Calculated properties

| compound | method | result |
|---|---|---|
| film of body-centered cubic potassium(110) on cubic tantalum nitride (100) | r2SCAN+rVV10 | work of separation 0.557 J/m²; shortest distance across 2.84 Å; contact potential -0.653 eV |
| hexagonal lithium peroxide (0001)/rhombohedral copper indium oxide (11-20) junction | r2SCAN+rVV10 with HSE06 band edges | valence offset (film less substrate) -0.773 eV; conduction offset (film less substrate) 1.90 eV |